{"formula": "B2 Ce2 Co5", "sg": "R-3m, no. 166", "xc": "PBE", "formation energy per atom [eV atom⁻¹]": -0.44}
{"formula": "Gd2 Pd1 Zn1", "sg": "Fm-3m, no. 225", "xc": "PBE", "cell volume per atom [Å3/atom]": 23.0}
{"formula": "Cr1 Li1 O4 Si1", "sg": "Imma, no. 74", "xc": "r2SCAN+U", "maximum local magnetic moment [μB]": 2.42, "spontaneous magnetization [T]": 0.00, "energetic preference for ferromagnetism over the lowest-lying alternative ordering [meV per magnetic atom]": -16}
{"formula": "Bi1 F1 Hf1 O3", "sg": "Pc, no. 7", "xc": "HSE06", "magnetic moment per atom [μB/atom]": 0.00}
{"formula": "Al1 Fe1 Ru2", "sg": "Fm-3m, no. 225", "xc": "r2SCAN+rVV10", "crystal density [g cm⁻³]": 9.11, "signed distance to the hull of all other phases (positive above) [meV/atom]": -8, "cohesive energy [eV atom⁻¹]": 5.89, "electronic density of states at the Fermi level N(E_F) [per eV per atom]": 0.56}
{"formula": "MgFeF6", "sg": "C2/c", "xc": "r2SCAN+U", "cell volume per atom [Å3/atom]": 11.4}
{"formula": "Mn1 O5 Sr3", "sg": "P4/mmm, no. 123", "xc": "r2SCAN+U", "maximum local magnetic moment [μB]": 2.53, "spontaneous magnetization [T]": 0.00, "energetic preference for ferromagnetism over the lowest-lying alternative ordering [meV per magnetic atom]": -66}
{"formula": "Ba2 N4 Sn1 Ti1", "sg": "P4/nmm, no. 129", "xc": "r2SCAN", "magnetic moment per atom [μB/atom]": 0.00}